At the rSCAN level, B<sub>5</sub>AlN<sub>4</sub>P<sub>2</sub> (R3, #146) (ε<sub>biax</sub> = +1% in the (0001) plane, all other strains zero) shows an effective mass of electrons of 0.71 mₑ.
According to r2SCAN+rVV10, Ni<sub>2</sub>Se (Cmcm, #63) (under uniaxial strain of -1% in the [001] direction) has a lattice parameter a of 3.530 Å, a b of 14.55 Å, a cell length c of 3.546 Å, a D<sub>calc</sub> of 7.160 g/cm^3, an average nearest-neighbor distance ⟨d<sub>NN</sub>⟩ of 2.290 Å and a shortest Ni nearest-neighbour distance of 2.283 Å.
According to PBEsol, ZnSnHg4S2Se4 (Cm) has a theoretical energy gap of 0.51 eV.
At the PET-OMat-S (machine-learned potential) level, Pt2Co5Ni3 (P3m1) shows an E<sub>f</sub> of 0.03 eV per atom.
According to PBEsol, AuCaBa<sub>6</sub> (I4/mmm, #139) has an average volume per atom of 47.0 Å^3/atom.
According to PBEsol, Ga<sub>2</sub>InBSb<sub>4</sub> (R3m, #160) (at a pressure of 4 GPa) has an average volume per atom of 25.5 Å^3/atom.
At the MS-B86bl level, BiNiPd<sub>6</sub> (P4/mmm, #123) (under uniaxial strain of -2% in the [001] direction) shows a theoretical energy gap of 0.00 eV.
According to HSE06, BiCu<sub>2</sub>YO<sub>2</sub>Se<sub>2</sub> (Cmm2, #35) (Cmm2-type ordering) has an energy relative to the ordered P4mm structure of 3.259 meV atom⁻¹.